Simulation summary

transition-state theory on r2SCAN+rVV10 predicts that the reaction Hf(NMe2)4 → C8H23HfN4* + H* (by C-H scission, on the surface's metal atoms; Hf(NMe2)4 = tetrakis(dimethylamido)hafnium) at a full inhibitor layer of aniline (bound by aniline → C6H6N* + ½ H2; 4.0 per nm²), less one molecule per cell, on (2×2)-O/Ru(0001) with 1/4 ML of O at hcp sites (1.76 nm² cell, gas at 10 Pa) (remark: not checked against measurements; assumes that the H is carried off; with estimated vibrations) has a log10 of the net rate per site in s⁻¹ at 150 °C, ignoring competing reactions of -2.3, a log10 of the net rate per site in s⁻¹ at 250 °C, ignoring competing reactions of -3.0 and a log10 of the net rate per site in s⁻¹ at 350 °C, ignoring competing reactions of -3.4.
transition-state theory on r2SCAN+rVV10 gives the reaction O-H* + Mo(NMe2)4 → O-Mo(NMe2)3* + HNMe2 (Mo(NMe2)4 = tetrakis(dimethylamido)molybdenum) at a full inhibitor layer of bis(dimethylamino)dimethylsilane (bound by SiMe2(NMe2)2 + H* → SiC4H12N* + C2H7N; 2.1 per nm²), less one molecule per cell, on OH-terminated amorphous SiO2 (4.1 OH nm⁻²) (1.45 nm² cell, gas at 10 Pa) (remark: not checked against measurements; one patch of a glass that a learned potential made; the reference layer relaxed to a lower form; the slab has a lower form; with estimated vibrations) a log10 of the net rate per site in s⁻¹ at 150 °C, ignoring competing reactions of -0.7, a log10 of the net rate per site in s⁻¹ at 250 °C, ignoring competing reactions of -1.2 and a log10 of the net rate per site in s⁻¹ at 350 °C, ignoring competing reactions of -1.6.
transition-state theory on optB88-vdW//r2SCAN+rVV10 predicts that the reaction RuCpEt(CO)2 → Ru(C5H5)Et(CO)* + CO* (RuCpEt(CO)2 = dicarbonyl(cyclopentadienyl)(ethyl)ruthenium) at a full inhibitor layer of butanethiol (bound by BuSH → C4H9S* + ½ H2; 6.1 per nm²) on clean Cu(111) (1.48 nm² cell, gas at 10 Pa) (remark: not checked against measurements; a surface atom is drawn up, over an unknown barrier; from a constrained structure, not a true saddle; its electronic state is in doubt; the final products' energy is unknown; with estimated vibrations) has a log10 of the net rate per site in s⁻¹ at 150 °C, ignoring competing reactions of -38.8, a log10 of the net rate per site in s⁻¹ at 250 °C, ignoring competing reactions of -31.8 and a log10 of the net rate per site in s⁻¹ at 350 °C, ignoring competing reactions of -26.9.
transition-state theory on optB88-vdW//r2SCAN+rVV10 predicts that the reaction MoF6 → MoF4* + F* + F* at a full inhibitor layer of (dimethylamino)trimethylsilane (bound by SiMe3(NMe2) → SiC5H14N* + ½ H2; 2.0 per nm²) on bare Mo(110) (1.54 nm² cell, gas at 10 Pa) (remark: not checked against measurements; other bonds change too; the inhibitors move aside, over an unknown barrier; with estimated vibrations) has a log10 of the net rate per site in s⁻¹ at 250 °C, ignoring competing reactions of 4.2, a log10 of the net rate per site in s⁻¹ at 400 °C, ignoring competing reactions of 4.1 and a log10 of the net rate per site in s⁻¹ at 550 °C, ignoring competing reactions of 4.1.